According to transition-state theory on r2SCAN+rVV10, the reaction O-H* + Ru(tmm)(CO)3 → O-Ru(CO)3(tmm·H)* (Ru(tmm)(CO)3 = tricarbonyl(trimethylenemethane)ruthenium) at a full inhibitor layer of (dimethylamino)dimethyl(3,3,3-trifluoropropyl)silane (bound by SiMe2(C2H4CF3)(NMe2) + H* → SiC5H10F3* + C2H7N; 2.1 per nm²) on amorphous SiO2 surface with an OH density of 4.1 nm⁻² (1.45 nm² cell, gas at 10 Pa) (remark: not checked against measurements; from a constrained structure, not a true saddle; one patch of a glass that a learned potential made; the product can fall back, so it assumes a further step that takes 1 s; the slab has a lower form; with estimated vibrations) has a log10 of the site-normalized net reaction rate in s⁻¹ at 150 °C, with competing channels neglected of -16.0, a log10 of the site-normalized net reaction rate in s⁻¹ at 250 °C, with competing channels neglected of -15.7 and a log10 of the site-normalized net reaction rate in s⁻¹ at 350 °C, with competing channels neglected of -15.5.